First-principles data

The (102) surface of ThAgSbO [P4/nmm] was studied in r2SCAN, where its vacuum work function equals 3.3 eV.